TlMgYCl6 [P312] by GGA-PBEsol (remark: doubtful) => average electron effective mass 1.36 mₑ
YCuS2 [P3m1] by TASK => average electron effective mass 0.82 mₑ
Sr2BaCaMg2P2As2 [Cm] by r2SCAN+D3(BJ) => average electron effective mass 0.40 mₑ
Ca3GeS4 [Pmm2] by mBJ => average electron effective mass 0.53 mₑ
CaZr2SeO8 [Cmmm] by GGA-PBEsol (remark: doubtful) => average electron effective mass 0.76 mₑ
BeZnS2 [Pmn21] by GGA-PBEsol => average electron effective mass 0.39 mₑ
Sc2InAlN4 [Pm] by r²SCAN => average electron effective mass 0.27 mₑ
K2AcSbTe4 [P2/m] by BLYP => average electron effective mass 0.24 mₑ
RbAgCdTe2 [I-4m2] by WC => average electron effective mass 0.12 mₑ
In2Sb2TeS3Se2 [Pm] by r2SCAN+D3(BJ) => average electron effective mass 0.23 mₑ
Hg4Zn2S3Se3 [P3m1] by MGGAC => average electron effective mass 0.10 mₑ
LiICl2 [P63/mmc] by HSE => average electron effective mass 0.53 mₑ